[DFT (r2SCAN)] V₂SnO₆ (112̄0) surface in P3̄1m, #162, film thickness 4.9 Å: γ_surf = 0.9 J/m2
[optPBE-vdW] ZrMo₄, slab model of the (100) surface, ~7 Å thick ({210} of the parent cubic lattice), outermost Mo replaced by Nb: work function Φ = 4.3 eV
[GAM] Heusler Co₂MnGa, silicon atom occupying a gallium lattice site, site fraction 1/8: density of electronic states g(E) within roughly 0.4 eV on either side of the Fermi level = 0.849 states/eV per atom, spin polarization near EF = -9.68 %, net spin magnetic moment per cell = 38.22 μ_B, highest spin moment of any atom = 3.211 μ_B
[hybrid DFT (HSE06)] MgBeCd₂Te₄ (010) surface in Cm, #8, film thickness 6.6 Å: EA = 3.4 eV